Computed values

| crystal | system | functional | remark | result |
|---|---|---|---|---|
| SiO2(101) (α-cristobalite, 4.9 single silanols/nm²) | reaction O-AlMe2* + tBuOH → O-AlMe(OtBu)* + CH4 (co-reactant's ligand exchange; following O-H* + AlMe3 → O-AlMe2* + CH4; the grafted Al is bonded to one O and one OH of the surface), 1.63 nm² cell | rev-vdW-DF2//r2SCAN+rVV10 | r2SCAN+rVV10 missed its lab check on barriers | ΔE‡ relative to the adsorbed reactants 0.77 eV; ETS relative to the separated reactants -0.35 eV; reverse barrier from the adsorbed products 1.08 eV |
| Ge(111), with one Br on each top Ge atom | etch step (*Ge)3GeBr + NH3(g) → (*Ge)3Ge(NH2) + HBr(g) (NH3 replacing Br), 1.25 nm² cell | RPBE//r2SCAN+rVV10 | r2SCAN+rVV10 missed its lab check on barriers; a higher saddle may lie on the way; other bonds change too | reaction barrier with respect to the adsorbed reactant 1.60 eV; TS energy relative to separated reactants 1.64 eV; reverse barrier from the adsorbed products 0.98 eV; overall barrier including desorption (largest rise from any state to a later one) 1.64 eV |